Formula; System; Theory; Remark; Result
interstitial O near the interface of amorphous HfO2 on amorphous SiO2; 1.0 Å into the amorphous HfO2 from interface 2, bonded to 2 Hf + 1 O at charge +2, bonded to 2 Hf + 1 Si at charge -2; TASK; "one site in one model; the glass itself may hold the carrier; the defect moves or rebonds away from this site; the same calculation in HSE06 missed its lab check"; thermodynamic transition level ε(+2/0) relative to the valence band maximum of amorphous HfO2 0.20 eV
vacant O site near the boundary between non-crystalline HfO2 and non-crystalline Al2O3; distance to interface 1 = 3.0 Å, in a-Al2O3, Al coordination number 3; HISS; "one site in one model; a metastable level in HSE06; not converged with the cell's size; the same calculation in HSE06 missed its lab check"; thermodynamic transition level ε(+1/0) relative to the valence band maximum of amorphous HfO2 4.72 eV